Calculated properties

Formula, Case, Theory, Mn charge in Knizia's intrinsic atomic orbital scheme [e], Intrinsic atomic orbital charge on the acetylacetonate ligand [e], Average IAO charge per water ligand [e], q_IAO(most positive H) [e], net spin population (α − β) on Mn
[Mn(C5H7O2)(H2O)4]²⁺ dissolved in water, "octahedral, quintet, ligand bound by 2 carbonyl O; ligand, in any protonation state: acetylacetonate", ωB97M-V/SMD//B3LYP-D4 with no outer waters, 1.71, -0.26, 0.14, 0.455, 3.91